| Crystal | Case | Functional | Remark | min. Si-N bond distance [angstrom] | Maximum Si–N bond length [angstrom] | Substrate–adsorbate bond distance d(Si–Cl) [angstrom] |
|---|---|---|---|---|---|---|
| bare β-Si3N4 (0001) surface | surface Si atom (bonded to 3 N, and to Cl of the adsorbate; 0.1 Å below the adsorbate-free surface's top heavy atom; one of 3 alike) beside the adsorbed product of the step HfCl3* → HfCl2* + Cl* (earlier: HfCl4 dissociates at its bond to Cl), surface coverage 0.67 nm⁻² | r2SCAN+rVV10 | the surface is metastable, as it has a lower form; the product may have lower forms | 1.68 | 1.81 | 2.02 |